Sr₂HfRuO₆ (P4/mmm, #123) | MACE-MPA-0 (machine-learned potential) (remark: not the ground state) | bulk modulus: 163 GPa
Pb3SnSTe3 (P4/mmm), +1% biaxial strain in the (001) plane, other dimensions held | PBEsol | strain energy per atom: 2.523 meV/atom | average in-plane stress (tensile positive): 1.296 GPa
6H-SiC (P63mc), +2% biaxial strain in the (0001) plane | GFN1-xTB (tight binding) | CBM effective mass: 0.62 m_e; vs experiment: unstrained SiC (6H, P63mc): electron mass = 0.61 m_e
TiWRu₂ (P4/mmm, #123), under biaxial strain of +1.5% in the (001) plane | PW91 | density of states N(E) averaged over approximately E_F ± 0.2 eV: 0.756 states/eV per atom | average Fermi velocity: 4.073 10⁵ m/s